First-principles data

[transition-state theory on RPBE//r2SCAN+rVV10] mono-H-terminated Si(111), one H per top-layer Si, etch step (*Si)2SiF2 + HF(g) + H2O(g) → (*Si)SiF3 + *SiH + H2O(g) (HF breaking the Si-Si back bond, with H2O as the proton's relay; once the site has reacted with 1 HF), 1.15 nm² slab cell (remark: r2SCAN+rVV10 missed its lab check on barriers; a lower path may exist): log10 of the first-order rate constant in s⁻¹ for reaction of the adsorbed reactant at 25 °C = -18.8